Calculated properties

Li8Sb3 [Immm] by anisotropic Eliashberg theory in PBEsol => Tc obtained by solving the anisotropic Eliashberg equations 0.0 K
intermetallic Sc5Al3 [P6_3/mcm] by r²SCAN, from the Fermi surface => average unscreened plasma frequency 1.98 eV
BaThBr6 (barium thorium bromide) [Pmma] by r²SCAN+rVV10 => ρ 5.68 g/cc, energy relative to the most stable decomposition products 45 meV/atom, cohesive energy per atom 4.34 eV atom⁻¹
KCdAs (potassium cadmium arsenide) [P4/nmm] by r2SCAN meta-GGA => E_form -0.56 eV atom⁻¹
KSrAs [P-6m2] by HSE06 hybrid DFT => theoretical direct gap Eg^dir 0.19 eV, ρ 2.71 g/cc
BaPtH6 (barium platinum hydride) [R-3m] by r2SCAN meta-GGA => volume per atom 11.9 Å³ per atom
Tl2Pd3S4 [Fmmm] by r²SCAN's bands fitted to HSE06's (with spin-orbit coupling) => band gap Eg used in the calculation (HSE06 including spin–orbit interaction, overlap counted as negative) 1.24 eV
Rb2TlPb3F9 (rubidium thallium lead fluoride) [P31m] by DFT (PBEsol) => E_form -2.32 eV atom⁻¹